DFT results

oxygen interstitial in melt-quenched amorphous InGaZnO4 (3 K/ps), at a site where it rests at charge 0 as a peroxide ion, with O bonded to In at 2.19 Å, In at 2.22 Å, Zn at 2.26 Å, and O bonded to Ga at 2.10 Å, Zn at 2.11 Å by DD-PBE0 (remark: a learned potential made the glass; not checked against measurements, and a related check on crystals missed; a single hole may be bound too weakly; one site in one model) => acceptor level (0/-) below Ec 1.43 eV, acceptor level (0/-) above Ev 2.24 eV
gas-phase dissociation SbMe2Ph⁺ → SbMePh⁺ + CH3 by ωB97M-V//ωB97X-D3(BJ) (remark: not checked against measurements) => dissociation energy (T = 0 K) 1.86 eV
a-InZnO (In:Zn = 2:1), O atom (bonded to 3 In and 1 Zn at 2.13 to 2.23 Å), defect-free, quenched sample 8 by LAK on r²SCAN geometries (remark: such values missed their lab check; a learned potential made the glass) => electric quadrupole coupling constant C_Q of the O-17 nucleus -1.56 MHz
pristine InP (110) facet, C atom (bonded to O and 2 C, and to P of the surface) of intact adsorbed hexafluoroacetylacetone (enol), coverage 0.68 per nm² by r²SCAN+rVV10 => C-O bond distance 1.39 Å, length of the shortest carbon–carbon bond 1.49 Å, longest C-C bond distance 1.54 Å, C–P bond length to the surface 1.97 Å, Δz above the uppermost heavy atom of the adsorbate-free surface 1.4 Å
monoclinic hafnium dioxide, copper interstitial defect next to a silicon-for-hafnium substitution (Cu_i–Si_Hf), charge 0, spin 1/2, about C1 symmetry, nucleus: O with 1 Si at 1.64 Å and 2 Hf at 2.08 to 2.19 Å, 3.1 Å from the atom with the most spin by PBEsol on HSE06 geometries => ¹⁷O isotropic hyperfine coupling constant -35.7 MHz, anisotropic ¹⁷O hyperfine coupling constant b (A∥ = a + 2b) -5.33 MHz, nuclear quadrupole coupling constant of ¹⁷O -2.58 MHz, local spin population from Voronoi analysis 0.034 electrons
isolated slab with 6 metal-atom layers built from bulk ferroelectric Pca21 Hf0.5Zr0.5O2 in the (100) orientation, polar axis c, Hf and Zr in alternate planes, 1×2 cell, bare, doped with 1 Ca for Hf and 1 O vacancy per 51 Å² cell, dopants in the second cation layer at the face with the lower vacuum level before doping by LDA on r²SCAN+rVV10 geometries (remark: the same calculation in r2SCAN+rVV10 missed its lab check; includes a move of the O vacancy to the surface; the doped film is only metastable with the dopants in the middle; includes a rearrangement of a face with the dopants in the middle) => segregation energy of Ca from the film's middle, negative if favorable -0.776 eV per Ca
tungsten silicide [I4/mmm], W_Si-V_Si pair by PBEsol + transition-state theory with r²SCAN vibrations (remark: the same calculation in r2SCAN missed its lab check on diffusion in compounds; a lower path may exist) => lg D of the migrating defect in the [001] direction (c axis), D in cm² s⁻¹, 300 °C -29.3
a-GaZnO (Ga:Zn = 1:2), O atom (bonded to 2 Ga and 2 Zn; 3.40 Å from the defect) at interstitial H (charge +1; as a hydroxyl; nearest metals Ga at 2.5 Å, Zn at 2.6 Å, Zn at 2.7 Å, Ga at 2.8 Å and Zn at 3.0 Å) by LAK on r²SCAN geometries (remark: such values missed their lab check; a learned potential made the glass; includes a lasting rearrangement of the glass) => electric quadrupole coupling constant C_Q of the O-17 nucleus 3.01 MHz